Calculated properties

Hf2TaS4Se2 (P-3m1), As substituting for S (site 2 of 2), 1 in 16 | optPBE-vdW | density of states N(E) averaged over approximately EF ± 0.4 eV: 0.282 states/eV per atom
W4MoO12 (I4/mmm) | LDA | density of states N(E) averaged over approximately EF ± 0.4 eV: 0.379 states/eV per atom | spin polarization around the Fermi energy: -13.76 % | maximum site-projected spin moment: 0.798 μ_B